- sapphire (Al$_2$O$_3$), carbon–lanthanum defect pair (C$_{Al}$–La$_{Al}$), charge +2, C1 symmetry: r2SCAN meta-GGA average C–O bond length over 3 bonds to the defect C 1.294 Å, net spin magnetic moment 1 Bohr magnetons